r2SCAN+rVV10 run on ordered Mg0.5Cd0.5Po in R3m finished: mean Bader basin volume (Mg) = 8.4 Å³, mean Bader basin volume (Cd) = 26.5 Å³, mean Bader basin volume (Po) = 56.6 Å³